DFT results

At the HSE06 hybrid DFT level, SrIrIn<sub>2</sub>Ga<sub>2</sub> (space group Pmma) (remark: doubtful: it includes the strain energy of another functional's geometry) shows an enthalpy of formation of -0.57 eV atom⁻¹. At the HISS level, the (100) surface of Cs2CaI4 (space group I4/mmm) (12.1 Å film) shows an EA of 1.51 eV. At the SOGGA level, Ru<sub>8</sub>Si (space group C2/m) shows a density of states within about 0.4 eV of the Fermi energy of 0.960 states/eV per atom. According to OFR2, an ultrathin sheet of MoTe<sub>2</sub> (space group P-6m2) (4-layer slab) (remark: doubtful) has a m<sub>e</sub>* of 0.58 m0. At the vdW-DF level, V<sub>Ag</sub><sup>0</sup> (5-fold site) in LaAg<sub>2</sub>Al<sub>2</sub> (space group P4/nmm) (supercell size: 40 atoms) shows a density of states within about 0.4 eV of the Fermi energy of 0.613 states/eV per atom. At the GAM level, the (110) surface of MgTaIrZn (space group F-43m) (17.7 Å film) shows a work function φ of 4.22 eV. According to r2SCAN+D3(BJ), Cl<sub>Ge</sub><sup>0</sup> in Y<sub>2</sub>GeCl<sub>2</sub> (space group R-3m) (supercell size: 35 atoms) has an average outward movement of the atoms coordinating the defect site of 0.142 angstrom and a largest displacement magnitude among host-lattice atoms of 0.163 angstrom. According to DFT (PBEsol), a neutral Co vacancy (next to 10 Co and 2 Mn) in MnCo7 (space group Fm-3m) (32-atom cell) has a density of states within about 0.4 eV of the Fermi energy of 1.439 states/eV per atom, a spin polarisation of the electronic states near the Fermi level of -17.70 %, a M<sub>tot</sub> per cell of 47.86 Bohr magnetons and a highest spin magnetic moment among all atomic sites of 2.127 Bohr magnetons. According to PET-OMat-S (machine-learned potential), Li substituting for Zn (4-fold site) in Ba2MgZn3Si4 (space group P-4m2) (1 in 12) has a substitution energy of 0.08 eV. At the HSE06 hybrid DFT level, a (010)-oriented Sc<sub>3</sub>NO<sub>3</sub> surface (space group P2<sub>1</sub>/m) (4.7 Å thin film) shows an EA of 2.34 eV. At the mBEEF level, V<sub>Rb</sub><sup>0</sup> in CsRbCd<sub>2</sub>P<sub>2</sub> (space group P-3m1) (pure-element reservoirs, 24-atom supercell) (remark: doubtful: it includes the strain energy of another functional's geometry) shows an E<sub>form</sub> of 1.96 eV. According to DFT (PBEsol), Sb<sub>4</sub>Te<sub>4</sub>Se<sub>3</sub>S (space group P1) has a mean interatomic distance between sulfur and its 3 nearest neighbouring atoms of 2.676 angstrom. According to DFT-LDA, Ta<sub>Mo</sub> in MgMo<sub>2</sub>Si<sub>2</sub> (space group P4/mbm) (site fraction 1/12) has a density of states within about 0.4 eV of the Fermi energy of 0.262 states/eV per atom. At the DFT (PBEsol) level, MgAgF<sub>4</sub> (space group P2<sub>1</sub>/c) shows an enthalpy of formation of -2.27 eV atom⁻¹. According to r2SCAN meta-GGA, a slab cut parallel to the (110) plane of SrLaAgIn (ca. 8 Å thick, outermost indium exchanged for gallium) has a density of states within about 0.2 eV of the Fermi energy of 0.748 states/eV per atom. According to r2SCAN meta-GGA, Ac<sub>2</sub>ZnMnO<sub>6</sub> (space group C2/m) has a lattice constant a of 9.658 angstrom, a b of 5.570 angstrom and a c lattice constant of 5.615 angstrom. According to r2SCAN meta-GGA, Pb<sub>Bi</sub> in NiBi<sub>2</sub> (space group Pa-3) (site fraction 1/16) has a lattice constant a of 6.537 angstrom, a mean dopant-site bond length (CN = 3) of 2.716 angstrom and an atomic volume change ΔΩ/Ω<sub>0</sub> of 0.009 %. At the r2SCAN+rVV10 level, Ge<sub>Ni</sub> in ilmenite-type NiTiO<sub>3</sub> (site fraction 1/8) (remark: not the ground state) shows a M<sub>tot</sub> per cell of 12 Bohr magnetons and a highest spin magnetic moment among all atomic sites of 1.592 Bohr magnetons. At the r2SCAN meta-GGA level, Si substituting for P (site 3 of 4) in In5Ga2P4As3 (space group Cm) (1 in 12) shows a lattice constant a of 7.173 angstrom, a b of 4.142 angstrom, a c lattice constant of 24.03 angstrom, a mean dopant-site bond length (CN = 4) of 2.544 angstrom and an atomic volume change ΔΩ/Ω<sub>0</sub> of 0.274 %. According to HISS, Te<sub>Se</sub> (site 1 of 3) in a sheet of Hf<sub>2</sub>SSe<sub>3</sub> (site fraction 1/18) has an ionization energy of 6.50 eV. According to HSE06 hybrid DFT, the (100) surface of WNi3 (space group I4/mmm) (8.9 Å film) has a density of states within about 0.2 eV of the Fermi energy of 0.473 states/eV per atom. At the vdW-DF-cx level, W substituting for Pd in TiPd2 (space group I4/mmm) (1 in 18) shows a density of states within about 0.4 eV of the Fermi energy of 0.742 states/eV per atom. At the r2SCAN meta-GGA level, Pd<sub>Au</sub> (next to 8 Au and 4 Cu) in Au<sub>4</sub>Cu (space group I4/mmm) (site fraction 1/20) shows a substitution energy of -0.38 eV. According to HSE06 hybrid DFT, CoZnSnO4 (space group Imma) has a highest spin magnetic moment among all atomic sites of 2.676 Bohr magnetons.